{"formula": "rhombohedral Al5PAs2Sb2", "sg": "No. 160", "case": "neutral aluminum vacancy (site 4 of 5), 70-site supercell", "xc": "hybrid DFT (HSE06)", "remark": "doubtful", "total spin moment per cell [Bohr magnetons]": 1}
{"formula": "monoclinic SiWO5", "sg": "No. 15", "case": "iron atom occupying a silicon lattice site, 1 out of 4", "xc": "LDA+U", "total spin moment per cell [Bohr magnetons]": 4, "highest spin moment of any atom [Bohr magnetons]": 3.484}
{"formula": "sillimanite (Al2SiO5)", "case": "platinum atom occupying an aluminum lattice site (6-fold site), 1 out of 8", "xc": "optB86b-vdW", "total spin moment per cell [Bohr magnetons]": 1, "highest spin moment of any atom [Bohr magnetons]": 0.639}
{"formula": "hexagonal Bi2Si3O9", "sg": "No. 176", "case": "manganese atom occupying a silicon lattice site, 1 out of 6", "xc": "WC", "total spin moment per cell [Bohr magnetons]": 3, "highest spin moment of any atom [Bohr magnetons]": 2.572}
{"formula": "orthorhombic MgCoCrS4", "sg": "No. 74", "case": "neutral cobalt vacancy, 28-site supercell", "xc": "MN15", "total spin moment per cell [Bohr magnetons]": 9, "highest spin moment of any atom [Bohr magnetons]": 3.050}
{"formula": "rutile tin(IV) oxide", "sg": "No. 136", "case": "sodium atom occupying a tin lattice site, with 12.5% sodium", "xc": "DFT (PBEsol)", "total spin moment per cell [Bohr magnetons]": 2.966, "highest spin moment of any atom [Bohr magnetons]": 0.508}
{"formula": "tetragonal MgCdZn6S8", "sg": "No. 111", "case": "bismuth atom occupying a zinc lattice site (site 1 of 3), 1 out of 12", "xc": "r2SCAN+rVV10", "total spin moment per cell [Bohr magnetons]": 1, "highest spin moment of any atom [Bohr magnetons]": 0.279}
{"formula": "LaY3O6", "sg": "R3", "case": "neutral Y vacancy (site 1 of 3), 30-atom cell", "xc": "DFT (r2SCAN)", "total spin moment per cell [Bohr magnetons]": 3, "highest spin moment of any atom [Bohr magnetons]": 0.632}
{"formula": "ilmenite cadmium metastannate", "case": "gold atom occupying a tin lattice site, 1 out of 8", "xc": "DFT (PBEsol)", "total spin moment per cell [Bohr magnetons]": 0.926, "highest spin moment of any atom [Bohr magnetons]": 0.316}
{"formula": "rhombohedral ZnReF6", "sg": "No. 148", "case": "cadmium atom occupying a zinc lattice site, 1 out of 4", "xc": "DFT (PBEsol)", "total spin moment per cell [Bohr magnetons]": 12, "highest spin moment of any atom [Bohr magnetons]": 1.709}
{"formula": "BaScAsO5", "sg": "C2/c", "case": "neutral Sc vacancy, 32-atom cell", "xc": "DFT (PBEsol)", "total spin moment per cell [Bohr magnetons]": 3, "highest spin moment of any atom [Bohr magnetons]": 0.809}
{"formula": "cubic Cs2CaMnF6", "sg": "No. 225", "case": "oxygen atom occupying a fluorine lattice site, 1 out of 18", "xc": "r2SCAN+rVV10", "total spin moment per cell [Bohr magnetons]": 14, "highest spin moment of any atom [Bohr magnetons]": 4.434}
{"formula": "MnC4N6", "sg": "P42/mnm", "case": "P substituting for N (next to 1 C), 1 in 24", "xc": "r2SCAN+rVV10", "remark": "not the ground state", "total spin moment per cell [Bohr magnetons]": 20, "highest spin moment of any atom [Bohr magnetons]": 4.333}
{"formula": "trigonal GaAl5N6", "sg": "No. 156", "case": "carbon atom occupying a nitrogen lattice site (site 5 of 6), with 5.56% carbon", "xc": "DFT (r2SCAN)", "total spin moment per cell [Bohr magnetons]": 1, "highest spin moment of any atom [Bohr magnetons]": 0.292}
{"formula": "monoclinic K3LiIrO4", "sg": "No. 15", "case": "neutral potassium vacancy (9-fold site), 36-site supercell", "xc": "DFT (PBEsol)", "total spin moment per cell [Bohr magnetons]": 11, "highest spin moment of any atom [Bohr magnetons]": 1.153}
{"formula": "rhombohedral LiFeTi2O6", "sg": "No. 146", "case": "cadmium atom occupying a lithium lattice site, 1 out of 4", "xc": "DFT (PBEsol)", "remark": "not the ground state", "total spin moment per cell [Bohr magnetons]": 19, "highest spin moment of any atom [Bohr magnetons]": 3.745}
{"formula": "delafossite ScCuO2", "sg": "No. 166", "case": "tantalum atom occupying a scandium lattice site, 1 out of 7", "xc": "DFT (PBEsol)", "remark": "doubtful", "total spin moment per cell [Bohr magnetons]": 0.443, "highest spin moment of any atom [Bohr magnetons]": 0.272}
{"formula": "cubic La5Ru3Al2", "sg": "No. 199", "case": "iron atom occupying a ruthenium lattice site, 1 out of 12", "xc": "hybrid DFT (HSE06)", "total spin moment per cell [Bohr magnetons]": 2, "highest spin moment of any atom [Bohr magnetons]": 2.712}
{"formula": "MgMoF5", "sg": "C2/c", "case": "Sc substituting for Mg, 1 in 4", "xc": "B3LYP", "remark": "not the ground state", "total spin moment per cell [Bohr magnetons]": 11, "highest spin moment of any atom [Bohr magnetons]": 1.851}
{"formula": "tetragonal Na4BeAlSi4O12Cl", "sg": "No. 82", "case": "neutral native silicon interstitial, 46-site supercell", "xc": "r2SCAN+D3(BJ)", "total spin moment per cell [Bohr magnetons]": 2, "highest spin moment of any atom [Bohr magnetons]": 0.418}
{"formula": "SiO2", "sg": "C2/c", "case": "Br substituting for O (site 1 of 3), 4.17% Br", "xc": "DFT (r2SCAN)", "total spin moment per cell [Bohr magnetons]": 1, "highest spin moment of any atom [Bohr magnetons]": 0.136}
{"formula": "rhombohedral ordered Cs1.5Na1.5As", "sg": "No. 166", "case": "lead atom occupying a sodium lattice site, 1 out of 12", "xc": "r2SCAN+rVV10", "remark": "doubtful: the cell's symmetry or starting geometry may have kept it from a lower structure", "total spin moment per cell [Bohr magnetons]": 3, "highest spin moment of any atom [Bohr magnetons]": 0.459}
{"formula": "Al8PAs5Sb2", "sg": "Cm", "case": "neutral Al vacancy (site 3 of 8), 32-atom cell", "xc": "DFT (LDA)", "remark": "doubtful", "total spin moment per cell [Bohr magnetons]": 1.047}
{"formula": "delafossite LaCuO2", "case": "tungsten atom occupying a copper lattice site, 1 out of 8", "xc": "r2SCAN+rVV10", "total spin moment per cell [Bohr magnetons]": 1}
{"formula": "tetragonal Rh9Co2Zn", "sg": "No. 123", "case": "neutral oxygen interstitial, 48-site supercell", "xc": "optPBE-vdW", "remark": "doubtful", "total spin moment per cell [Bohr magnetons]": 24.32}
{"formula": "rhombohedral Li2SiTeO6", "sg": "No. 146", "case": "neutral silicon vacancy, 70-site supercell", "xc": "MS-PBEl", "total spin moment per cell [Bohr magnetons]": 4, "highest spin moment of any atom [Bohr magnetons]": 0.581}
{"formula": "In3TiGa5Sb9", "sg": "Cc", "case": "far pair", "xc": "DFT (LDA)", "remark": "doubtful: the moment doesn't fit the electron count, so bands are partly filled on this k-mesh", "total spin moment per cell [Bohr magnetons]": 1.748, "highest spin moment of any atom [Bohr magnetons]": 0.713}
{"formula": "trigonal ZrP2O6F2", "sg": "No. 147", "case": "neutral native fluorine interstitial, 33-site supercell", "xc": "MVS", "remark": "doubtful: the moment doesn't fit the electron count, so bands are partly filled on this k-mesh", "total spin moment per cell [Bohr magnetons]": 0.787, "highest spin moment of any atom [Bohr magnetons]": 0.087}
{"formula": "LiTl2FeF6", "sg": "Fm-3m", "case": "neutral He interstitial, 30-atom cell", "xc": "DFT (PBEsol)", "total spin moment per cell [Bohr magnetons]": 15, "highest spin moment of any atom [Bohr magnetons]": 4.017}
{"formula": "tetragonal MgTa2O6 (magnesium ditantalate)", "sg": "No. 136", "case": "rhenium atom occupying a tantalum lattice site, 1 out of 8", "xc": "DFT (r2SCAN)", "total spin moment per cell [Bohr magnetons]": 2}
{"formula": "RbICl", "sg": "P-1", "case": "Ba substituting for Rb, 1 in 10", "xc": "DFT (PBEsol)", "total spin moment per cell [Bohr magnetons]": 1, "highest spin moment of any atom [Bohr magnetons]": 0.395}
{"formula": "L12 VPd3", "case": "nickel atom occupying a palladium lattice site, 1 out of 24", "xc": "r2SCAN+rVV10", "remark": "doubtful", "total spin moment per cell [Bohr magnetons]": 10.55}